DFT results

We ran HSE06 on r²SCAN geometries on an O atom (bonded to 1 Ga and 3 Zn; 2.45 Å from the defect) at interstitial H (charge -1; as H on metal; nearest metals Zn at 1.7 Å, Zn at 1.8 Å, In at 2.2 Å, Zn at 2.5 Å and In at 3.2 Å) in a-InGaZnO4 (remark: such values missed their lab check; a learned potential made the glass; usually not the lowest form at this charge) and found that its electric quadrupole coupling constant C_Q of the O-17 nucleus is -1.81 MHz.